Formula	Space group	System	Theory	Remark	Result	experimental value
SnGe<sub>4</sub>STe<sub>4</sub>	Cm, #8	-	PBE	-	calculated largest E<sub>g</sub> near the Fermi energy 0.384 eV; calculated E<sub>LUMO</sub> − E<sub>HOMO</sub> 0.384 eV	-
In<sub>3</sub>GaSe<sub>2</sub>S<sub>2</sub>	P3m1, #156	at a (0001) biaxial strain of -3%	HSE06@PBE	-	calculated largest E<sub>g</sub> near the Fermi energy 1.939 eV; calculated E<sub>LUMO</sub> − E<sub>HOMO</sub> 1.939 eV	-
MgO	Fm-3m	F substituting for O, 6.25% F	HSE06	doubtful: the moment doesn't fit the electron count, so bands are partly filled on this k-mesh	calculated largest E<sub>g</sub> near the Fermi energy 5.555 eV; calculated E<sub>LUMO</sub> − E<sub>HOMO</sub> 0.000 eV; total spin magnetic moment of the cell 0.750 μB; maximum site-projected spin moment 0.018 μB	undoped MgO (Fm-3m): band gap = 8.0 eV (probably optical gap)
ordered ZnS<sub>0.5</sub>Se<sub>0.5</sub>	P3m1, #156	-	HSE06@PBE	-	calculated largest E<sub>g</sub> near the Fermi energy 2.589 eV; calculated E<sub>LUMO</sub> − E<sub>HOMO</sub> 2.589 eV	-